{"formula": "bulk InAs (F-43m) in which Ge substitutes for 6.25% of the As (N_Ge = 1.1×10²¹ cm⁻³)", "case": "neutral dopants in a periodic supercell, lattice constants fixed at the undoped r2SCAN+rVV10 values, without SOC", "xc": "HSE06 on r2SCAN geometries", "remark": "this method missed its lab check", "shift of the absorption edge to higher energy [eV]": 0.498, "optical m* for p-type carriers [mₑ]": 0.455, "plasma energy E_p without background dielectric screening [eV]": 1.84}
{"formula": "free pair of neutral helium and fluorine atoms", "case": "lowest-energy state found, with respect to the isolated atoms", "xc": "scalar-relativistic PBE0", "remark": "not checked against measurements", "interatomic potential at 2 Å [eV]": 0.050, "interatomic potential at 2.2 Å [eV]": 0.013}
{"formula": "diffusion of the Si vacancy along the Σ11 (113)[1-10] symmetric tilt grain boundary in fluorite CoSi2", "xc": "RPBE", "remark": "not checked against measurements", "[1-10] migration barrier [eV]": 1.29, "[33-2] migration barrier [eV]": 1.83, "excess migration barrier over bulk for the easiest direction [eV]": -0.35, "migration barrier in the easiest direction minus the bulk's, plus the segregation energy [eV]": -1.76}
{"formula": "H/Si(100)-(2×1) (1 ML, one H per dimer atom)", "case": "O atom (in C4H9O; bonded to C, and to Si of the surface) of reacted butanal (turned into C4H9O (with H from the slab, on Si)), adsorbate coverage of 0.85 per nm²", "xc": "HSE06 ΔSCF on r2SCAN+rVV10 geometries", "remark": "not checked against measurements; other products may be lower", "core-level O 1s binding-energy shift (relative to O bonded to C in gaseous butanal) [eV]": -2.09}
{"formula": "surface reaction CCC_ads → C2_ads + C_ads at the Si-terminated (10-12) surface of NbSi2", "xc": "r2SCAN+rVV10//rev-vdW-DF2", "remark": "not checked against measurements; the surface itself rearranges", "reaction energy with each species adsorbed separately [eV]": 0.91}
{"formula": "strained Si(001)-2x1:H (+3.0% in-plane, negative for compression)", "case": "neutral C atom on Si's site, surface cell area 2.51 nm²", "xc": "r2SCAN+rVV10", "average C–host bond length for C in the sixth atomic layer [Å]": 2.04, "mean length of the C atom's bonds to the host (in the ninth atomic layer) [Å]": 2.04}
{"formula": "the reaction AlClI2* → AlI2* + Cl* on Al-terminated θ-CuAl2(001)", "xc": "RPBE//rev-vdW-DF2", "remark": "this method puts whole depositions too far uphill", "reaction energy with each species adsorbed separately [eV]": 0.02}
{"formula": "O vacancy in the vicinity of the a-InGaZnO4/a-SiO2 interface", "case": "2-coordinated site (all Si) in a-SiO2, 4.3 Å away from interface 2, E_F at the top of the a-InGaZnO4 valence band, μ set by molecular O2", "xc": "r2SCAN", "remark": "one site in one model; not converged with the cell's size; not checked against measurements", "E_f (q = +1) [eV]": 4.97}
{"formula": "Ga dangling bond with two As and one O back-bond near the Al2O3/Ga-terminated GaAs(001) interface", "case": "0.5 Å into the GaAs from interface 2, the lower cation-terminated (001) face of GaAs against Al2O3, total charge 0, reaction: Ga-H → bare Ga + H in a nearby bond", "xc": "r2SCAN + transition-state theory with a kT/h prefactor", "remark": "one path at one site in one model; not checked against measurements", "log₁₀ of the forward reaction rate (s⁻¹) including zero-point energy at 125 °C": -18.2, "log₁₀ of the forward reaction rate (s⁻¹) including zero-point energy at 400 °C": -5.2, "log10(k_reverse [s⁻¹]) at 125 °C, incl. ZPE": 10.3, "log10(k_reverse [s⁻¹]) at 400 °C, incl. ZPE": 11.6}
{"formula": "the gas-phase dissociative electron attachment e⁻ + AlHF2 → AlHF⁻ + F", "xc": "CCSD(T)//ωB97X-D3(BJ)", "remark": "not checked against measurements", "thermochemical reaction threshold ΔE(0 K) [eV]": 5.48}
{"formula": "unsupported 7-cation-layer (101) slab cleaved from ferroelectric o-ZrO2 (Pca21)", "case": "bare slab, polar direction along c", "xc": "r2SCAN+rVV10", "remark": "not checked against measurements; includes the effect of the field from its faces' net charge; it may have no barrier to the lower form; only metastable", "surface excess stress per side of the slab, parallel to the 5.06 Å cell axis (negative if compressive) [N/m]": -2.71, "half the slab's total excess 2D stress perpendicular to the 5.06 Å lattice vector (tensile positive) [N/m]": 2.13, "magnitude of the excess shear stress per face along the 5.06 Å cell edge [N/m]": 0.20}
{"formula": "an O vacancy with 2 N in place of 2 O beside it near the interface of amorphous Al2O3 on amorphous InGaZn4O7", "case": "0.1 Å into the amorphous Al2O3 from interface 1", "xc": "r2SCAN", "remark": "one site in one model; shallow levels aren't counted; the defect moves or rebonds away from this site; includes a wider rearrangement of the stack", "most stable defect charge state with the Fermi energy at the amorphous InGaZn4O7 valence-band edge [e]": 4, "equilibrium charge state at E_F = E_C in a-InGaZn4O7 [e]": 0.00}